First-principles data

compound & space group & system & method & result \\
\hline
ZnRb$_{2}$O$_{2}$ & Ibam & keeping the K$_{2}$ZnO$_{2}$ lattice & TASK & calculated band gap E$_{g}$ 4.57 eV \\
SiH & R$\bar{3}$m & - & HSE06+D3 & calculated lowest direct band-gap energy E$_{dir}$ 3.157 eV \\